Task: estimate the HISS result for Mg₄IrAgSn₂ (space group #187).
Answer: calculated band gap 0.0 eV

Task: estimate the SOGGA11-X result for Ba₂InO₃Br (space group #129).
Answer: calculated band gap 5.3 eV